Calculated properties

compound	symmetry	method	result
beta-Si3N4	#176	r2SCAN meta-GGA	% change in a per 1% change in cell volume 0.34; % change in c per 1% change in cell volume 0.31
orthorhombic SrRuO3	-	r2SCAN meta-GGA	% change in a per 1% change in cell volume 0.38; axial strain ε_b (%) at a volume strain of 1% 0.32; % change in c per 1% change in cell volume 0.30
LaBi5O9	Cm	r2SCAN+rVV10	% change in a per 1% change in cell volume 0.55; axial strain ε_b (%) at a volume strain of 1% 0.10; % change in c per 1% change in cell volume 0.31
orthorhombic SrPdIn4	#63	r2SCAN meta-GGA	% change in a per 1% change in cell volume 0.27; axial strain ε_b (%) at a volume strain of 1% 0.33; % change in c per 1% change in cell volume 0.40
Y2Si2O7	P21/m	r2SCAN meta-GGA	% change in a per 1% change in cell volume 0.35; axial strain ε_b (%) at a volume strain of 1% 0.32; % change in c per 1% change in cell volume 0.35
orthorhombic Ba4MnRuO8	#65	r2SCAN+U	% change in a per 1% change in cell volume 0.33; axial strain ε_b (%) at a volume strain of 1% 0.34; % change in c per 1% change in cell volume 0.33
orthorhombic TaCrP	#62	r2SCAN meta-GGA	% change in a per 1% change in cell volume 0.33; axial strain ε_b (%) at a volume strain of 1% 0.30; % change in c per 1% change in cell volume 0.37
tetragonal Ba2YCu3O6	P4/mmm	r2SCAN meta-GGA	% change in a per 1% change in cell volume 0.18; % change in c per 1% change in cell volume 0.64